We ran r²SCAN on Bi substituting for Te in Au3NbTe4 (space group P-43m) (1 in 16) and found that its a is 6.283 Å, its average bond length at the dopant site (4 nearest neighbors) is 2.793 Å and its relative change in volume per atom is 0.147 %.
When a neutral V_Co center (14-fold site) in trigonal FeCoAl (space group No. 156) (36-atom cell, from the pure elements) is calculated with r²SCAN+rVV10, the defect formation energy is 1.57 eV.
We ran r²SCAN on Ge substituting for Si (site 4 of 6) in Si11C (space group P-4m2) (1 in 44) and found that its a is 3.724 Å, its cell length c is 15.88 Å, its average bond length at the dopant site (4 nearest neighbors) is 2.357 Å and its relative change in volume per atom is 0.222 %.
We ran MS-B86bl on a neutral Oᵢ center in triclinic MgNiZn₁₁ (space group No. 2) (26-atom cell, from the pure elements) (remark: doubtful: it includes the strain energy of another functional's geometry) and found that its defect formation energy is -1.31 eV.
We ran r²SCAN+D3(BJ)-ATM on tetragonal Sc₂V₂Ge₂N (space group No. 139) (remark: doubtful: the cell's symmetry or starting geometry may have kept it from a lower structure) and found that its density of electronic states g(E) within roughly 0.4 eV on either side of the Fermi level is 0.778 states/eV per atom.
We ran GGA-PBEsol on a thin film exposing the (112̄0) face of In₃Te₂ (about 9 Å thick, with Ga for the outermost In) and found that its E_vac − E_F is 4.39 eV.
We ran GGA-PBEsol on tetragonal Hf₄TiC₅ (space group No. 87) and found that its calculated band-gap energy is 0.00 eV.
When a Ga_Zn center (site 1 of 3) in monoclinic Cu₆Zn₃Sn₃S₈Se₄ (space group No. 8) (1 in 6) is calculated with PET-OMat-S (machine-learned potential), the substitutional energy is 0.50 eV.
When a (112̄0) slab of hexagonal CaAuP (space group No. 194) (4.2 Å film) is calculated with GGA-PBEsol, the electron affinity (EA) is 3.37 eV.
When a N_O center (site 1 of 2) in tetragonal Nb₄O₅ (space group No. 137) (10% N) is calculated with HSE, the density of electronic states g(E) within roughly 0.4 eV on either side of the Fermi level is 0.242 states/eV per atom.
When a neutral V_Sb center (site 3 of 3) in monoclinic Pt₂SnSb₃ (space group No. 6) (24-atom cell, from the pure elements) is calculated with PET-MAD-S 1.6 (machine-learned potential), the defect formation energy is 2.79 eV.
We ran GGA-PBEsol on orthorhombic FrLi₂P (space group No. 59) and found that its calculated band-gap energy is 0.56 eV.
When tetragonal YFe₄As₂ (space group No. 136) is calculated with HISS, the net spin moment is 1.55 Bohr magnetons per atom.
We ran GGA-PBEsol on Ti substituting for Ni in B20 NiSi (space group P213) (1 in 16) and found that its substitutional energy is -0.37 eV.
When monoclinic Pd₈CuIn₂ (space group No. 12) is calculated with GGA-PBEsol, the bulk modulus B_0 is 173 GPa.
We ran r²SCAN on a (112̄0) slab of trigonal Ga₂PSb (space group No. 156) (6.1 Å film) and found that its electron affinity (EA) is 4.50 eV.
When a neutral N vacancy (site 3 of 3) in HfZr2N3 (space group P-6m2) (48-atom cell, from the pure elements) is calculated with r²SCAN, the defect formation energy is 3.71 eV.
When tetragonal Rb₂KTcO₄ (space group No. 82) is calculated with WC, the electron effective mass is 1.59 mₑ.
When a (101̄0) slab of hexagonal U₂Co₃Si (space group No. 194) (8.7 Å film) is calculated with CHGNet 0.3.0 (machine-learned potential), the γ_surf is 1.32 J/m².
We ran rMS-RPBEl on a (110) slab of orthorhombic VTiSi₄ (space group No. 22) (4.0 Å film) and found that its density of electronic states g(E) within roughly 0.2 eV on either side of the Fermi level is 0.704 states/eV per atom.
When a (110) slab of triclinic BaSr₂CrF₈ (space group No. 2) (10.6 Å film) is calculated with MS1, the electron affinity (EA) is 1.67 eV.
When a (100) slab of tetragonal ScNb₂Si₂ (space group No. 127) (13.7 Å film) is calculated with r²SCAN+D3(BJ)-ATM, the density of electronic states g(E) within roughly 0.2 eV on either side of the Fermi level is 0.672 states/eV per atom.
When a (001) slab of tetragonal BaIr₄In₆ (space group No. 121) (9.9 Å film) is calculated with GGA-PBEsol, the density of electronic states g(E) within roughly 0.2 eV on either side of the Fermi level is 0.699 states/eV per atom.
We ran r²SCAN on a neutral Bᵢ center in monoclinic Ga₃Al₄BN₈ (space group No. 8) (48-atom cell) and found that its net spin magnetic moment per cell is 1 μ_B and its max. atomic spin moment m_s is 0.200 μ_B.